First-principles data

We ran r2SCAN with semicore states on an O atom (bonded to 3 In and 1 Ga at 1.98 to 2.24 Å) in amorphous InGaZnO4 (defect-free, quenched sample 5) (remark: such values missed their lab check; a learned potential made the glass) and found that its quadrupole coupling C_Q of ¹⁷O is 2.09 MHz.